Simulation summary

intermetallic ZrAuGa (P-6m2); r2SCAN meta-GGA; shear modulus 70 GPa; Young's modulus 180 GPa
hafnium niobium carbide (HfNb2C2) (R3m), neutral vacant carbon site (VC); r2SCAN meta-GGA; change of the net moment by a vacancy 0.00 μB
lanthanum platinum germanide (La2Pt3Ge) (R-3m); r2SCAN meta-GGA; volume 20.0 Å³ per atom
CuPt-ordered In0.5Ga0.5P; HSE06 hybrid DFT; calculated least direct gap 1.49 eV; calculated band gap with spin-orbit coupling 1.46 eV [expt.: band gap 1.85 eV (CuPt-ordered, 298 K, ordered alloy, smallest gap observed)]